First-principles data

PBEsol+SOC predicts that AsMg8O2S5 (space group Cc) (middle pair) has a net spin magnetization integrated over the cell of 1.991 μ_B, a largest atomic spin magnetic moment of 0.321 μ_B and a maximum magnitude of the site-projected orbital moment of 0.031 μ_B.

PBEsol gives a titanium atom occupying a scandium lattice site in orthorhombic perovskite AlO3Sc (1/8 substitution) a net spin magnetization integrated over the cell of 1 μ_B and a largest atomic spin magnetic moment of 0.753 μ_B.

r²SCAN+D3(BJ) predicts that a magnesium atom occupying an aluminum lattice site in AgAlSSe (space group I212121) (1/8 substitution) (remark: doubtful: the moment doesn't fit the electron count, so bands are partly filled on this k-mesh) has a net spin magnetization integrated over the cell of 0.545 μ_B and a largest atomic spin magnetic moment of 0.060 μ_B.

LDA predicts that a neutral vacant rubidium site in NaORb (space group P4/nmm) (supercell size: 24 atoms) has a net spin magnetization integrated over the cell of 1 μ_B and a largest atomic spin magnetic moment of 0.151 μ_B.

r²SCAN gives C substituting for N (site 2 of 4) in Ga5Al3N4P4 (space group R3m) (1 in 12) (remark: doubtful) a net spin magnetization integrated over the cell of 0.263 μ_B and a largest atomic spin magnetic moment of 0.044 μ_B.

r²SCAN predicts that a neutral vacant iron site in Heusler Fe2GaTi (supercell size: 32 atoms) (remark: doubtful: the cell may not be fully relaxed) has a net spin magnetization integrated over the cell of 19.73 μ_B and a largest atomic spin magnetic moment of 2.467 μ_B.

r²SCAN+D3(BJ) gives a neutral vacant cesium site (16-fold site) in BiCs4Cu2Sb (space group Amm2) (supercell size: 32 atoms) a net spin magnetization integrated over the cell of 0.979 μ_B and a largest atomic spin magnetic moment of 0.049 μ_B.

r²SCAN gives a neutral vacant lithium site in F6Li2Ti (space group P-31m) (supercell size: 27 atoms) a net spin magnetization integrated over the cell of 1 μ_B and a largest atomic spin magnetic moment of 0.166 μ_B.

LDA predicts that a neutral interstitial lithium atom in CrO8SbSc2 (space group Cmmm) (supercell size: 24 atoms) has a net spin magnetization integrated over the cell of 3 μ_B and a largest atomic spin magnetic moment of 1.446 μ_B.

r²SCAN+rVV10 predicts that a neutral vacant scandium site (site 1 of 2) in Ag3O8PdSc3 (space group C2/m) (supercell size: 30 atoms) has a net spin magnetization integrated over the cell of 2.999 μ_B and a largest atomic spin magnetic moment of 0.341 μ_B.

HSE06 gives a hafnium atom occupying a tantalum lattice site in O7TaY3 (space group Cmcm) (1/4 substitution) (remark: doubtful) a net spin magnetization integrated over the cell of 1 μ_B.

B3LYP predicts that a neutral In vacancy (next to 1 As and 3 P) in In5P4As (space group I-4) (30-atom cell) (remark: doubtful: the k-mesh, or the interpolation on it, may be too coarse) has a net spin magnetization integrated over the cell of 3 μ_B and a largest atomic spin magnetic moment of 0.283 μ_B.

vdW-DF2 predicts that a vanadium atom occupying a manganese lattice site in MnPtSe4 (space group C2/m) (1/6 substitution) (remark: not the ground state; doubtful: the moment doesn't fit the electron count, so bands are partly filled on this k-mesh) has a net spin magnetization integrated over the cell of 16.34 μ_B and a largest atomic spin magnetic moment of 3.089 μ_B.

LDA gives Ag substituting for Mg (site 2 of 2) in MgSe (space group Pmmn) (1 in 24) a net spin magnetization integrated over the cell of 1 μ_B and a largest atomic spin magnetic moment of 0.214 μ_B.

BEEF-vdW predicts that Sb substituting for Li in ferroelectric LiNbO3 (space group R3c) (1 in 8) (remark: doubtful: the moment doesn't fit the electron count, so bands are partly filled on this k-mesh) has a net spin magnetization integrated over the cell of 0.740 μ_B and a largest atomic spin magnetic moment of 0.172 μ_B.

BLYP predicts that a lutetium atom occupying a platinum lattice site in LT-GePtTi (25% Lu-doped) (remark: doubtful: the moment doesn't fit the electron count, so bands are partly filled on this k-mesh) has a net spin magnetization integrated over the cell of 0.812 μ_B and a largest atomic spin magnetic moment of 0.155 μ_B.